DFT results

bare 4H-SiC(11-20), surface C atom (bonded to H and 3 Si; level with the adsorbate-free surface's top heavy atom) beside reacted H2S (split into SH (on Si) and H (on C)), coverage 0.93 per nm² by HSE06 ΔSCF on r²SCAN+rVV10 geometries (remark: its lab check passed, but had no case like this; other products may be lower) => EB(C 1s) (adsorbate-free surface E_vac = 0, calibrated to one experimental line) 288.62 eV, ΔEB(C 1s) relative to the substrate line 0.73 eV
I-covered Rh(111) at a coverage of 5.4 I atoms/nm², starting from the clean surface, removal of one surface atom as Rh(g), 0.75 nm² surface cell by RPBE//r²SCAN+rVV10 (remark: not checked against measurements; an upper bound; r2SCAN+rVV10's magnetism here may be an artefact) => removal energy at the easiest site found, with any ligands taken from the surface 5.69 eV
Sr-doped Pbcn HfO2 with 3.12% of the cation sites substituted, charge-compensating vacancies on 1.56% of the O sites and additional uncompensated vacancies on 3.12% of the O sites, zero stress, one Hf31SrO61 special quasirandom structure (SQS) by r²SCAN+rVV10 (remark: an electronic state is unsure) => average effective coordination number of Sr 5.9, average bond length of Sr 2.459 Å, average effective coordination number of Hf 5.6, average bond length of Hf 2.077 Å, average effective coordination number of O 2.9, average bond length of O 2.079 Å
RuO2 (space group P42/mnm), rutile-type structure, in shear on (010) along [001], other stresses relaxed by RPBE => Cauchy shear stress τ under 1.4% shear deformation 1.55 GPa, Cauchy shear stress τ under 3.5% shear deformation 3.87 GPa, Cauchy shear stress τ under 7% shear deformation 7.67 GPa, Cauchy shear stress τ under 10.5% shear deformation 11.4 GPa, Cauchy shear stress τ under 14% shear deformation 14.9 GPa, Cauchy shear stress τ under 17.5% shear deformation 18.2 GPa
m-ZrO2, O–Cl complex (O_i–Cl_O), charge +1, at a 3-fold site of O, C1 symmetry, atom: the defect's O, with 1 O and 2 Zr as neighbours by r²SCAN => Einstein frequency along the stiffest axis (all other atoms fixed) 658 1/cm, Einstein wavenumber along the intermediate principal axis (all other atoms fixed) 433 1/cm, ν̃_E (softest axis, all other atoms fixed) 228 1/cm
β-Ga2O3 (space group C2/m), In–Ca complex (In_Ga–Ca_Ga), charge 0, spin 1/2, on the Ga site with 6 O at a mean 2.00 Å and the Ga site with 6 O at a mean 2.00 Å, about C1 symmetry, nucleus: Ga with 6 O at 1.94 to 2.08 Å, 4.39 Å from the atom with the most spin by PBEsol on HSE06 geometries (remark: the isotropic part lacks core polarization) => Fermi contact term for ⁶⁹Ga -10.8 MHz, dipolar hyperfine coupling T(⁶⁹Ga) (A∥ = A_iso + 2T) 0.77 MHz
amorphous indium gallium oxide with an atomic In:Ga ratio of 1:2, O atom (bonded to 3 Ga; 3.35 Å from the defect) at interstitial H (charge +1; as a hydroxyl; nearest metals Ga at 2.5 Å, Ga at 2.6 Å, Ga at 2.8 Å, Ga at 2.9 Å and In at 3.1 Å) by LAK on r²SCAN geometries (remark: such values missed their lab check; a learned potential made the glass; includes a lasting rearrangement of the glass) => ¹⁷O QCC (C_Q) 5.18 MHz
amorphous Ga-Zn oxide (Ga:Zn = 5:1), O atom (bonded to 2 Ga and 1 Zn; 2.20 Å from the defect) at an O vacancy (charge 0; the missing O was bonded to 3 Ga; nearest metals Ga at 1.6 Å, Ga at 1.7 Å, Ga at 2.1 Å, Zn at 2.8 Å and Ga at 3.0 Å) by r²SCAN (remark: not checked against measurements; a learned potential made the glass; with the core hole its sign may differ) => O 1s binding energy shift without final-state effects, relative to the O average in the defect-free film -0.20 eV, O 1s BE shift (initial state only, same atom, defective minus pristine) 0.07 eV
ZnGaInO4 (space group P2/m), vacancy–Hf complex (V_Ga–Hf_In), with an ordered cation distribution, In sublattice site surrounded by 6 O at 2.19 Å on average, net spin moment 2 μB when the charge is 0 and 1 μB when it is -1 by DD-r²SCAN (remark: one charge is never the lowest (negative U); from an extrapolated curve; such barriers missed their lab check, and real ones can be far lower) => electron capture barrier Eb (classical, CCD, initial charge state q = 0) 0.17 eV, classical hole trapping barrier from configuration-coordinate potential energy curves, defect charge -1 before capture 0.22 eV
otherwise clean Si(111)-2×2 with adatoms, band of the Ge-H stretch of GeH bonded to three Si (one mode per cell) at the reacting site before the step Cl* + H* → HCl(g) (at an adatom and the nearest rest atom (Si-Cl and Ge-H)), cell area 1.5 nm² by GGA-PBEsol => mean bond length ⟨r⟩ of the stretching bonds 1.547 Å
cubic Y2O3 (space group Ia-3), Ge on Y's site next to Si on Y's site, charge +1, spin 1/2, on the Y site with 6 O at a mean 2.28 Å and the Y site with 6 O at a mean 2.28 Å, about C1 symmetry, nucleus: O with 1 Ge at 1.89 Å and 3 Y at 2.37 to 2.47 Å, 1.89 Å from the atom with the most spin by HSE06 (remark: this charge is never the stable one) => local p-channel spin population (PAW-sphere projection) 0.083 electrons
SiMe3Cl adsorbed on hydroxylated tetragonal SrTiO3(001), SrO-ended, with 3.3 OH that bridge two Sr and 3.3 lattice OH per nm², molecular adsorbate, areal density 0.83 nm⁻² by r²SCAN+rVV10 (remark: the real surface's reconstruction is left out; the surface is metastable, as it has a lower form; at best metastable, as a reacted form is lower in r2SCAN+rVV10) => deformation energy of the substrate 0.05 eV, energy cost of distorting the adsorbate from its free geometry to its adsorbed geometry 0.02 eV, adsorbate-surface interaction energy E_int at the adsorbed geometry -0.69 eV, adsorption energy contribution from nonlocal vdW correlation -0.33 eV